optB88-vdW//rev-vdW-DF2 gives the dissociation of adsorbed SiH3Cl into adsorbed SiH2Cl and H on Mo(111) (remark: not checked against measurements) an energy of reaction with all species adsorbed separately of -1.37 eV.
RPBE//rev-vdW-DF2 predicts that the conversion of adsorbed Cp to adsorbed CHCHCHCHCH on Ru(10-11) (remark: not checked against measurements) has an energy of reaction with all species adsorbed separately of -0.07 eV.